O_i in amorphous InGaZnO4 generated with a cooling rate of 3 K/ps (peroxo site, q = 0 geometry: d(O–Ga) = 1.98 Å, d(O–In) = 2.13 Å, d(O′–Zn) = 2.01 Å, d(O′–In) = 2.23 Å) was studied in HSE06 (relaxed in HSE06) (remark: a learned potential made the glass; not checked against measurements, and a related check on crystals missed; one site in one model), where its U_eff equals -0.26 eV.
Within DFT-r2SCAN, a near-interface Si dangling bond with three Si neighbours in HfO2/SiO2/Si(001) (d = 0.6 Å into Si, interface 1: upper Si(001)/SiO2) (remark: one site in one model; the same calculation in HSE06 failed its lab check) is found to have an effective correlation energy U for defect charge q = 0 of 0.71 eV.
a Ge vacancy near the interface of SiO2 on Si0.75Ge0.25(001) strained to Si (0.5 Å into the Si0.75Ge0.25 from interface 1, at a site bonded to 1 Ge + 3 Si) was studied in HISS (remark: one site in one model; includes a wider rearrangement of the stack; a lower state of another sort isn't counted; the same calculation in HSE06 missed its lab check), where its effective correlation energy U for defect charge q = -1 equals 0.02 eV.
Within TASK, H interstitial near the interface of noncrystalline SiO2 on noncrystalline InGaZnO4 (model 2) (4.0 Å from interface 2 in a-SiO2, bonded to 1 O for q = +1 and to 1 Si for q = -1) (remark: one site in one model; its depth differs with its charge; the same calculation in HSE06 missed its lab check) is found to have an effective correlation energy U for defect charge q = 0 of -2.84 eV.
a Si vacancy near the interface of pseudomorphic Si0.5Ge0.5 on Si(001) (2.1 Å into the Si0.5Ge0.5 from interface 1, at a site bonded to 2 Ge + 2 Si) was studied in DFT-HSE06 (remark: one site in one model; a nearby site is lower; a lower state of another sort isn't counted; this method missed its lab check), where its effective correlation energy U for defect charge q = -1 equals 0.10 eV.
extra O atom at an interstitial site near the amorphous HfO2/amorphous In3GaZn2O8 interface (5.8 Å into the amorphous In3GaZn2O8 from interface 2, bonded to 1 O at charge +2, bonded to 1 Ga + 2 In + 1 Zn at charge -2) was studied in HISS (remark: one site in one model; includes a wider rearrangement of the stack; the defect moves or rebonds away from this site; not converged with the cell's size; the same calculation in HSE06 missed its lab check), where its effective correlation energy U for defect charge q = +1 equals -0.94 eV.
Within DFT-HSE06, missing O atom near the interface of amorphous HfO2 with amorphous In2O3 (z = 6.5 Å into a-In2O3 (z = 0 at interface 2), bonding neighbors: 4 In) (remark: one site in one model; not converged with the cell's size; a lower structure may be missing; this method missed its lab check) is found to have an effective correlation energy U for defect charge q = +1 of -0.86 eV.
Within DFT-HSE06, a near-interface N dangling bond back-bonded to two Si for Si3N4 on Si(111) (depth in a-Si3N4 = 0.8 Å, relative to interface 1) (remark: one site in one model; a nearby site is lower; a lower state of another sort isn't counted; this method missed its lab check) is found to have an effective correlation energy U for defect charge q = 0 of 1.08 eV.
N on O's site in amorphous In-Ga-Zn oxide (In:Ga:Zn = 1:1:2) (at an O site originally bonded to Ga at 1.90 Å, Zn at 2.08 Å, In at 2.09 Å, Zn at 2.25 Å) was studied in DFT-r2SCAN (remark: a learned potential made the glass; not checked against measurements, and a related check on crystals missed; a single hole may be bound too weakly; one site in one model; the holes would rather be in the valence band), where its U_eff equals 0.39 eV.
Within HISS, O_i in a-In-Ga-Zn-O (In:Ga:Zn = 5:1:3) (at a site where it rests at charge 0 as a peroxide ion, with O bonded to Zn at 2.02 Å, Zn at 2.10 Å, In at 2.23 Å, and O bonded to Zn at 2.00 Å, In at 2.31 Å) (remark: a learned potential made the glass; not checked against measurements, and a related check on crystals missed; a single hole may be bound too weakly; one site in one model) is found to have a U_eff of -0.44 eV.
a Ga dangling bond with two As and one O back-bond near the Al2O3/Ga-terminated GaAs(001) interface (0.7 Å deep in GaAs, from interface 1 at its cation-terminated top (001) face bordering Al2O3) was studied in DFT-r2SCAN (remark: one site in one model; the same calculation in HSE06 failed its lab check on Si and SiC), where its effective correlation energy U for defect charge q = 0 equals 0.14 eV.
a peroxide O-O bond arising from self-trapping of holes (net charge +2) in amorphous In-Ga-Zn-O with [In]:[Ga]:[Zn] = 2:1:1 (average for sites at the top of the valence band) was studied in HSE06 (relaxed in HSE06) (remark: a learned potential made the glass; not checked against measurements, and a related check on crystals missed), where its U_eff equals -0.66 eV.
the N dopant at the O site of amorphous In-Zn-O with cation ratio In:Zn = 1:2 (oxygen site, original nearest neighbors: Zn 1.96 Å, In 2.22 Å, In 2.23 Å, In 2.26 Å) was studied in DD-PBE0 (remark: a learned potential made the glass; not checked against measurements, and a related check on crystals missed; a single hole may be bound too weakly; one site in one model), where its U_eff equals -0.02 eV.
Within HISS, a-In2O3 with interstitial O (where at net charge 0 the defect is a peroxide dumbbell, its two O ends bound to In at 2.22/2.28/2.34 Å and 2.15/2.51 Å respectively) (remark: a learned potential made the glass; not checked against measurements, and a related check on crystals missed; a single hole may be bound too weakly; one site in one model) is found to have a U_eff of -0.28 eV.
Within DFT-HSE06, the N dopant at the O site of amorphous In-Ga-O with cation ratio In:Ga = 1:1 (on a host O site, original nearest neighbours Ga (1.98 Å), Ga (2.04 Å), In (2.16 Å) and In (2.54 Å)) (remark: a learned potential made the glass; not checked against measurements, and a related check on crystals missed; a single hole may be bound too weakly; one site in one model) is found to have a U_eff of -0.70 eV.
the N dopant at the O site of amorphous In-Ga-O with cation ratio In:Ga = 3:1 (3-fold O site, pre-defect distances 1.81/1.99 Å to Ga and 2.10 Å to In) was studied in HISS (remark: a learned potential made the glass; not checked against measurements, and a related check on crystals missed; a single hole may be bound too weakly; one site in one model; includes a lasting rearrangement of the glass), where its U_eff equals -0.65 eV.
molecular O2 trapped interstitially in an amorphous In/Ga/Zn oxide, In:Ga:Zn = 2:1:2 (averaged over sites lining the voids) was studied in DFT-r2SCAN (remark: a learned potential made the glass; not checked against measurements, and a related check on crystals missed), where its U_eff equals 0.30 eV.
O interstitial in amorphous In-Zn-O (In:Zn = 1:5) (at a site where it rests at charge 0 as a peroxide ion, with O bonded to Zn at 1.96 Å, Zn at 2.01 Å, Zn at 2.17 Å, and O bonded to Zn at 2.05 Å, In at 2.20 Å) was studied in HISS (remark: a learned potential made the glass; not checked against measurements, and a related check on crystals missed; a single hole may be bound too weakly; one site in one model; a lower form of another sort isn't counted), where its U_eff equals -1.19 eV.
Within HISS, substitutional N at the O site in a-InGaZnO with In:Ga:Zn = 1:2:1 (O site with Zn–O = 1.99 Å, In–O = 2.16, 2.23 Å and Ga–O = 2.18 Å before defect formation) (remark: a learned potential made the glass; not checked against measurements, and a related check on crystals missed; a single hole may be bound too weakly; one site in one model) is found to have a U_eff of 1.88 eV.
Within DFT-HSE06, an O vacancy near the interface of Al2O3 on GaN(0001) (4.8 Å into the amorphous Al2O3 from interface 1, the Ga face, (0001), of GaN against Al2O3, at a site bonded to 3 Al) (remark: one site in one model; not converged with the cell's size; a lower structure may be missing; this method missed its lab check) is found to have an effective correlation energy U for defect charge q = +1 of -0.95 eV.
N on O's site in amorphous In-Ga-Zn oxide (In:Ga:Zn = 3:2:1) (at an O site originally bonded to Ga at 2.00 Å, In at 2.15 Å, In at 2.17 Å, In at 2.23 Å) was studied in DD-PBE0 (remark: a learned potential made the glass; not checked against measurements, and a related check on crystals missed; a single hole may be bound too weakly; one site in one model), where its U_eff equals -0.09 eV.
interstitial O2 in amorphous Ga-Zn-O (Ga:Zn = 2:1) (at a site beside a void where it rests at charge 0 as a triplet O2 molecule, with O bonded to Zn at 2.34 Å, Zn at 2.48 Å, and O bonded to Zn at 2.37 Å) was studied in DFT-HSE06 (remark: a learned potential made the glass; not checked against measurements, and a related check on crystals missed; one site in one model; includes a lasting rearrangement of the glass), where its U_eff equals 0.85 eV.
Within DFT-HSE06, interstitial O in amorphous In-Zn oxide (In:Zn = 1:1) (at a site where it rests at charge 0 as a peroxide ion, with O bonded to Zn at 1.98 Å, Zn at 2.10 Å, In at 2.62 Å, and O bonded to Zn at 2.03 Å, In at 2.11 Å) (remark: a learned potential made the glass; not checked against measurements, and a related check on crystals missed; a single hole may be bound too weakly; one site in one model) is found to have a U_eff of -1.11 eV.
an O vacancy near the interface of Al2O3 on Al0.25Ga0.75N(0001) (3.9 Å into the amorphous Al2O3 from interface 2, the N face, (000-1), of Al0.25Ga0.75N against Al2O3, at a site bonded to 4 Al) was studied in DFT-r2SCAN (remark: one site in one model; a lower structure may be missing; the same calculation in HSE06 missed its lab check), where its effective correlation energy U for defect charge q = +1 equals -1.07 eV.
substitutional N at the O site in a-InGaZnO with In:Ga:Zn = 10:1:1 (site-averaged) was studied in HISS (remark: a learned potential made the glass; not checked against measurements, and a related check on crystals missed; a single hole may be bound too weakly), where its U_eff equals 0.30 eV.
an N vacancy in the near-interface region of a SiO2/Si3N4 heterostructure (z = 6.2 Å into a-Si3N4 (z = 0 at interface 2), bonding neighbors: 3 Si) was studied in TASK (remark: one site in one model; a nearby site is lower; a lower state of another sort isn't counted; includes a wider rearrangement of the stack; not converged with the cell's size; the same calculation in HSE06 missed its lab check), where its effective correlation energy U for defect charge q = +2 equals 0.17 eV.
interstitial O in amorphous In-Ga oxide (In:Ga = 1:5) (at a site where it rests at charge 0 as a peroxide ion, with O bonded to Ga at 1.93 Å, Ga at 2.01 Å, and O bonded to Ga at 1.94 Å, Ga at 2.18 Å) was studied in HISS (remark: a learned potential made the glass; not checked against measurements, and a related check on crystals missed; a single hole may be bound too weakly; one site in one model), where its U_eff equals -0.94 eV.
Within HISS, interstitial O in amorphous In-Ga-Zn oxide (In:Ga:Zn = 2:3:1) (at a site where it rests at charge 0 as a peroxide ion, with O bonded to In at 2.10 Å, In at 2.13 Å, and O bonded to Ga at 1.91 Å, In at 2.33 Å) (remark: a learned potential made the glass; not checked against measurements, and a related check on crystals missed; a single hole may be bound too weakly; one site in one model; a lower form of another sort isn't counted) is found to have a U_eff of -1.34 eV.
Within DFT-HSE06, interstitial O2 in amorphous Ga-Zn-O (Ga:Zn = 5:1) (site: beside a void, form at q = 0: triplet O2, metal bonds: none on either O) (remark: a learned potential made the glass; not checked against measurements, and a related check on crystals missed; one site in one model) is found to have a U_eff of 0.05 eV.
Within DFT-HSE06, C-site Si near the boundary between SiO2 and polar-face 4H-SiC (3.0 Å into 4H-SiC from interface 2 (C face, (000-1), 4H-SiC/SiO2), site bonded to 4 Si) (remark: one site in one model; includes a wider rearrangement of the stack; this method missed its lab check) is found to have an effective correlation energy U for defect charge q = +1 of 0.43 eV.
Within DFT-HSE06, missing O atom near the interface of amorphous HfO2 with amorphous InGaZn4O7 (site with 1 Ga and 3 Zn neighbors in amorphous InGaZn4O7, 2.7 Å away from interface 1) (remark: one site in one model; includes a wider rearrangement of the stack; not converged with the cell's size; a lower structure may be missing; this method missed its lab check) is found to have an effective correlation energy U for defect charge q = +1 of -1.42 eV.
Within TASK, missing O atom near the interface of amorphous Al2O3 with amorphous SiO2 (site with 1 Al and 1 Si neighbors in amorphous SiO2, 1.4 Å away from interface 2) (remark: one site in one model; not converged with the cell's size; the same calculation in HSE06 missed its lab check) is found to have an effective correlation energy U for defect charge q = +1 of -0.51 eV.